Computed values

PbMnCl6 in C2/c, monoclinic by r²SCAN+U+rVV10 -> centroid of the occupied Cl 3p PDOS (E_VBM = 0) -1.72 eV
Co2Ti3Nb(PO4)6 in R3, rhombohedral by r²SCAN+U -> calculated band-gap energy 0.8 eV
Sr2ZnSnN in P21/m by r²SCAN+rVV10 -> ρ × λ (worst axis) 138 ×10⁻¹⁶ Ω m²
half-Heusler ScNiBi in F-43m, cubic by r²SCAN -> mean Sc Bader volume 11.8 Å3, mean Ni Bader volume 17.6 Å3, mean Bi Bader volume 30.5 Å3
Sr6In5 in Immm, orthorhombic by r²SCAN -> unscreened plasma frequency 1.92 eV, root mean square (RMS) electron velocity on the Fermi surface 3.25 ×10⁵ m/s, electrical resistivity times electron MFP 51.1 ×10⁻¹⁶ Ω m², smallest intraband plasma frequency 1.85 eV, Drude plasma energy (maximum over directions) 1.97 eV, resistivity scaling figure of merit ρλ for the best axis 50.6 ×10⁻¹⁶ Ω m²
MgCdSe2 in Cm, monoclinic by r²SCAN+rVV10 -> avg. Bader charge (Mg) 1.65 e, avg. Bader charge (Cd) 0.81 e, avg. Bader charge (Se) -1.23 e
HfZrAs2 in P63mc, hexagonal by r²SCAN -> real part of the dielectric constant at a wavelength of 633 nm -2.7, absorptive part ε2 of the complex permittivity for 633 nm light 17
K2PbZrTe4 in P2/m, monoclinic by r²SCAN shifted to the HSE06 gap with spin–orbit coupling -> RI at 589 nm (vibration direction 4° from a) 2.52, RI at 589 nm (along b) 3.14, refractive index at 589 nm nearly normal to the ab plane 3.14